First-principles data

crystal	space group	case	functional	remark	result	measured
Ge4 S1 Se4 Sn1	R3m	-3% [0001] uniaxial strain	SevenNet-l3i5 (machine-learned potential)	-	wavenumber of the lowest-lying optical phonon at the Brillouin zone centre (negative if imaginary) 34.59 cm-1	-
Au1 P1 Sr2	R3m	-	r2SCAN	doubtful	harmonic average of the effective mass of holes over crystal directions 1.642 mₑ	-
Ba1 O1	F-43m	-	HSE06	-	theoretical minimum direct band gap 4.768 eV	Ba1 O1 (NaCl type, Fm-3m): smallest direct gap 3.98 eV (single crystal, 2 K, direct gap at X point)
Ca2 Cl6 Cs1 Na1	R3	-	PBEsol	-	wavenumber of the lowest-lying optical phonon at the Brillouin zone centre (negative if imaginary) 32.55 cm-1; mean clamped-ion dielectric constant 2.762; directionally averaged long-wavelength refractive index 1.662; linear birefringence (e-ray index minus o-ray index) -0.006	-
NbVFe	Imma	-1.2% biaxial strain in the (010) plane	r2SCAN	-	density of states within about 0.2 eV of the Fermi energy 1.060 states/eV per atom; energy difference ΔE with respect to the unstrained lattice 5.106 meV per atom; average in-plane stress (tensile positive) -5.151 GPa	-
Ga6 In1 P7	R3m	-	HISS	-	theoretical bandgap 2.23 eV	-
Lu2Hf2O5Se2	I4/mmm	-	HSE06	-	theoretical bandgap 3.15 eV	-
Ni2 Pt1 Y3	P4/mmm	-	PBEsol	-	density of states within about 0.2 eV of the Fermi energy 0.634 states/eV per atom; polycrystalline shear modulus in the Voigt-Reuss-Hill approximation 38.80 GPa; E_Hill 103.3 GPa; C11 161.3 GPa; C12 69.83 GPa; C13 72.54 GPa	-